Calculated properties

MnCo2 in Fd-3m; GGA-PBEsol; ΔH_f 0.14 eV atom⁻¹
VSi in Pnma, lattice fixed to that of TiSi; HSE (remark: without LO-TO splitting); ω_max(Γ) 400 cm⁻¹
SiC in Imm2; r2SCAN-L (remark: doubtful: it includes the strain energy of another functional's geometry); ΔH_f 0.37 eV atom⁻¹; vs expt.: SiC (cubic, beta, F-43m): formation enthalpy = -65.3 kJ/mol, or -0.338 eV/atom (298.15 K)
zircon LuVO₄, ε = +2.4% along [001], all other strain components zero; GGA-PBEsol; lowest zone-center optical phonon frequency (negative if imaginary) 96.10 cm⁻¹; average electronic part of the relative permittivity 4.467; n_∞ (orientational average) 2.114; optical anisotropy Δn (n_e − n_o) 0.196
IrPt5 in C2/m; PET-MAD-S 1.6 (machine-learned potential); V/N 15.2 Å3/atom
MoNi₂Ga in P4/mmm; BEEF-vdW; DOS near E_F (about ±0.2 eV) 0.885 states/eV per atom
Rb₂PdSe₂ in Immm; r²SCAN; theoretical E_g 1.11 eV
In₂Al₂Sb₃As in P-4m2; r²SCAN; ρ_calc 4.916 g/cc; mean nearest-neighbour (NN) spacing 2.674 Å; lattice constant a 4.422 Å; unit cell dimension c 12.51 Å; mean Sb-site bond distance (CN = 4) 2.722 Å
Mn2AlB2 MAB phase in Cmmm; PET-OMat-S (machine-learned potential); lowest zone-center optical phonon frequency (negative if imaginary) 215.8 cm⁻¹
Ba2HfZrP4 in P2/m; r²SCAN; DOS near E_F (about ±0.2 eV) 0.121 states/eV per atom; arithmetic mean of the Voigt and Reuss shear moduli 47.53 GPa; E_VRH 118.0 GPa; ν_H 0.241; isotropic aggregate V_P 4.989 km s⁻¹; transverse wave speed c_T in a polycrystalline solid 2.915 km s⁻¹
Mg₃PCl₃ in Pm; BEEF-vdW; V/N 28.0 Å3/atom
Zn₂HfTiO₆ in R3; HSE06+BSE; lowest direct exciton binding energy 0.917 eV; energy of the lowest optically active exciton 4.247 eV; BSE refractive index at 589 nm 2.224
CsRbTe2 in Pmc21, +2% biaxial strain in the (001) plane; GGA-PBEsol; E(ε) − E(0) 1.635 meV/atom; ⟨σ_∥⟩ (tension positive) 0.295 GPa
Sc₃Ni₂Zn in P4/mmm; GGA-PBEsol; lowest zone-center optical phonon frequency (negative if imaginary) 94.29 cm⁻¹
AsSeBr in P3m1; rev-vdW-DF2; ΔH_f -0.41 eV atom⁻¹
HfRh₂Pt in P4/mmm, lattice fixed to that of HfRh₂Ni; HSE12; DOS near E_F (about ±0.2 eV) 0.328 states/eV per atom; average band velocity magnitude at E_F 7.510 10⁵ m/s
Ni2CuAl2 in P3m1; MS-PBEl; DOS near E_F (about ±0.2 eV) 0.538 states/eV per atom
W₂NbMo in P-1; HSE; DOS near E_F (about ±0.4 eV) 0.335 states/eV per atom; formation energy referenced to the P21/m phases of WMo and WNb -62.43 meV/atom
Na2CaSnSTe3 in Cm; GGA-PBEsol; V/N 36.2 Å3/atom
HfP₂O₆F₂ in P-3m1; TASK (remark: doubtful); harmonic mean of the directional hole effective masses 2.281 m0
InGeTe in R-3m, lattice fixed to that of InSnTe; rVV10; DOS near E_F (about ±0.2 eV) 0.112 states/eV per atom
HfAsP in P4/nmm; PET-MAD-S 1.6 (machine-learned potential); arithmetic mean of the Voigt and Reuss shear moduli 69.49 GPa; E_VRH 171.6 GPa; C11 183.4 GPa; C12 72.93 GPa; C13 54.78 GPa; C33 241.0 GPa
ScTiAg8 in P4/m; r2SCAN+SOC; V/N 17.2 Å3/atom
wurtzite AlN in P63mc, -1.2% biaxial strain in the (10-10) plane; PBEsol+D3(BJ); E(ε) − E(0) 3.882 meV/atom; ⟨σ_∥⟩ (tension positive) -4.839 GPa
enargite-type Cu₃PS₄, (010) biaxial strain, ε = -1.5%; HSE; theoretical E_g 2.31 eV
CdGa₄P₄Se in R3m, uniaxial strain ε = -1% along [0001]; r²SCAN; V/N 21.5 Å3/atom
LaGe in P2₁/m; r²SCAN; theoretical E_g 0.00 eV; vs expt.: LaGe (Pnma): band gap = 0 eV (metallic, no gap)
LaY₃In₄S₁₂ in Pm; r2SCAN+SOC; ΔH_f -1.58 eV atom⁻¹
Mo2WRu3Ni6 in C2/m, -1.2% biaxial strain in the (001) plane; HISS; theoretical E_g 0.00 eV
TaW3Nb2 in Cmm2; r2SCAN+SOC; theoretical E_g 0.00 eV
Ga₇AlN₅As₃ in P3m1; GGA-PBEsol; ΔH_f -0.24 eV atom⁻¹
NbCoPtSi2 in I-4m2; GGA-PBEsol; DOS near E_F (about ±0.2 eV) 0.776 states/eV per atom; arithmetic mean of the Voigt and Reuss shear moduli 77.98 GPa; E_VRH 209.1 GPa; C11 301.1 GPa; C12 172.8 GPa; C13 162.3 GPa